First-principles data

In3PAsSb [#8], (010) surface plane, 8.7-Å-thick slab by r2SCAN meta-GGA -> specific surface energy 0.52 J/m^2
CsCl-type LaZn [Pm-3m], (110) surface, 10.6 Å film by r2SCAN meta-GGA (remark: doubtful: it includes the strain energy of another functional's geometry) -> specific surface energy 0.83 J/m^2
thorium dodecaboride [#225], (001) surface plane, 11.3-Å-thick slab by r2SCAN+SOC (remark: doubtful: it includes the strain energy of another functional's geometry) -> specific surface energy 3.62 J/m^2
Ga3As2Sb [#44], (010) surface plane, 12.6-Å-thick slab by DFT-LDA (remark: doubtful: it includes the strain energy of another functional's geometry) -> specific surface energy 0.78 J/m^2
Zr2N [P42/mnm], (001) surface, 8.2 Å film by r2SCAN+rVV10 (remark: doubtful: it includes the strain energy of another functional's geometry) -> specific surface energy 2.61 J/m^2
monoclinic KO3Cl, (010) surface plane, 16.8-Å-thick slab by r2SCAN meta-GGA -> specific surface energy 0.24 J/m^2
niobium monophosphide [#109], (110) surface plane, 3.5-Å-thick slab by GGA-PBE (remark: doubtful: it includes the strain energy of another functional's geometry) -> specific surface energy 2.13 J/m^2
NbTaCN [#8], (010) surface plane, 6.0-Å-thick slab by MACE-MPA-0 (machine-learned potential) -> specific surface energy 2.24 J/m^2
lithium gallium sulfide [#33], (010) surface plane, 3.9-Å-thick slab by DFT-LDA (remark: doubtful: it includes the strain energy of another functional's geometry) -> specific surface energy 0.57 J/m^2
SnAlY2Ge2 [#12], (100) surface plane, 5.2-Å-thick slab by AM05 (remark: doubtful: it includes the strain energy of another functional's geometry) -> specific surface energy 1.17 J/m^2
WPt3 [I4/mmm], (100) surface, 7.8 Å film by DFT-LDA (remark: doubtful: it includes the strain energy of another functional's geometry) -> specific surface energy 2.80 J/m^2
MoSiC2 [R3m], (11-20) surface, 7.8 Å film by MACE-MPA-0 (machine-learned potential) -> specific surface energy 2.03 J/m^2
double perovskite MoCaBa2O6, (110) surface plane, 11.8-Å-thick slab by r2SCAN meta-GGA -> specific surface energy 1.00 J/m^2
Al3CuNi [#156], (11-20) surface plane, 8.1-Å-thick slab by DFT-LDA (remark: doubtful: it includes the strain energy of another functional's geometry) -> specific surface energy 1.67 J/m^2
Ga6TaY [#107], (100) surface plane, 6.0-Å-thick slab by r2SCAN meta-GGA (remark: doubtful: it includes the strain energy of another functional's geometry) -> specific surface energy 1.25 J/m^2
γ-CuI [F-43m], (110) surface, 10.6 Å film by r2SCAN+D3(BJ) (remark: doubtful: it includes the strain energy of another functional's geometry) -> specific surface energy 0.28 J/m^2
ordered Ga0.8Al0.2As [#8], (11-20) surface plane, 4.0-Å-thick slab by MS2 (remark: doubtful: it includes the strain energy of another functional's geometry) -> specific surface energy 0.60 J/m^2
cubic zirconium mononitride, (001) surface plane, 11.5-Å-thick slab by vdW-DF (remark: doubtful: it includes the strain energy of another functional's geometry) -> specific surface energy 1.44 J/m^2
CuPt-ordered Ga0.5Al0.5As, (11-20) surface plane, 4.1-Å-thick slab by r2SCAN meta-GGA (remark: doubtful: it includes the strain energy of another functional's geometry) -> specific surface energy 0.63 J/m^2
Co [Fm-3m], (001) surface, 3.5 Å film by GGA-PBEsol -> specific surface energy 2.88 J/m^2; vs experiment: Co (Fm-3m): mean surface energy 1.95 J/m² (solid-vapour, near melting point)
AlInMgO4 [#160], (11-20) surface plane, 4.9-Å-thick slab by GGA-PBEsol -> specific surface energy 1.35 J/m^2
delta′-niobium mononitride, (10-10) surface plane, 5.0-Å-thick slab by PET-OMat-S (machine-learned potential) -> specific surface energy 1.56 J/m^2
PbFCl-type barium hydride chloride, (100) surface plane, 8.7-Å-thick slab by MACE-MPA-0 (machine-learned potential) -> specific surface energy 0.44 J/m^2
PtRhO4 [#65], (010) surface plane, 6.4-Å-thick slab by GGA-PBE (remark: doubtful: it includes the strain energy of another functional's geometry) -> specific surface energy 0.95 J/m^2
Ti2PtPdSi2 [Pmn21], (100) surface, 5.7 Å film by GGA-PBEsol (remark: doubtful: it includes the strain energy of another functional's geometry) -> specific surface energy 2.61 J/m^2
ordered RuGa0.5Al0.5 [#123], (110) surface plane, 8.4-Å-thick slab by PET-OMAD-S (machine-learned potential) -> specific surface energy 2.04 J/m^2
Cd2ZnTe3 [Imm2], (010) surface, 20.2 Å film by GGA-PBEsol -> specific surface energy 0.28 J/m^2
ordered AlP0.6Sb0.4 [#119], (100) surface plane, 4.1-Å-thick slab by GGA-PBEsol -> specific surface energy 0.64 J/m^2
Ga2AlPSb2 [P3m1], (11-20) surface, 6.3 Å film by GGA-PBEsol -> specific surface energy 0.60 J/m^2
SrCl2 [Pnnm], (010) surface, 6.6 Å film by GGA-PBEsol -> specific surface energy 0.26 J/m^2
SnAuNi2 [#225], (110) surface plane, 8.8-Å-thick slab by DFT-LDA (remark: doubtful: it includes the strain energy of another functional's geometry) -> specific surface energy 1.46 J/m^2
NiPdGe2 [Pmn21], (100) surface, 5.3 Å film by PET-OMat-S (machine-learned potential) -> specific surface energy 1.04 J/m^2